Simulation summary

formula	space group	functional	result
CoZn6	Fm-3m	r²SCAN	Curie temperature 304 K; mean field temperature 378 K; Curie Weiss temperature 378 K; magnon bandwidth 288 meV
K3Mn2O8	C2/m	r²SCAN	Curie temperature 62 K; spin wave stiffness 322 meV Å²; exchange stiffness 0.65 pJ/m
Zr3CoCu2	Cmmm, No. 65	r²SCAN	Curie temperature 433 K; magnon bandwidth 278 meV
Sr2CaRuO6	Fm-3m, No. 225	r²SCAN	Curie temperature 139 K; spin wave stiffness 123 meV Å²; exchange stiffness 0.71 pJ/m
Sc12AgAl3	P4/mmm, No. 123	r²SCAN	Curie temperature 195 K
MnSbF2	R-3m	r²SCAN	Curie temperature 12 K; mean field temperature 21 K; Curie Weiss temperature 21 K; magnon bandwidth 3.1 meV
HfVGa	Imma	r²SCAN	Curie temperature 682 K; mean field temperature 1080 K; Curie Weiss temperature -170 K; magnon bandwidth 659 meV; spin wave stiffness 3810 meV Å²; exchange stiffness 8.5 pJ/m
Sc7NCl12	R-3, No. 148	r²SCAN	Curie temperature 34 K; mean field temperature 81 K; Curie Weiss temperature 81 K; magnon bandwidth 224 meV